Computed values

r2SCAN gives an extra W atom in amorphous HfAl2O5 (charge +1, mean over cells' lowest sites) (remark: this method missed its lab check; a learned potential made the glass) a shortest W–X distance (X = any atom) of 1.99 Å.